Within Boltzmann equation in the hybrid HSE06, VMgO3 [Cmcm] (remark: without scattering by spins) is found to have a lattice thermal conductivity anisotropy ratio κ_max/κ_min at 600 K (BTE, HSE06) of 1.35, a lowest directional lattice thermal conductivity at 600 K from the Boltzmann transport equation with HSE06 of 5.48 W/m-K and an orientation-averaged phonon thermal conductivity at 600 K calculated with the HSE06 hybrid functional of 6.6 W/m-K.